rhenium cluster (n = 6) on a monolayer MoS2 support, most stable cluster geometry obtained, surface reaction not included by rev-vdW-DF2 (remark: the same calculation in r2SCAN+rVV10 missed its lab check; rests on an intact structure that is metastable against reacting with the surface) → splitting energy into 3-atom + 3-atom adsorbed clusters 5.40 eV